Computed values

We ran HSE06 on RbAlCl₄ in Pnma and found that its calculated band-gap energy is 6.86 eV.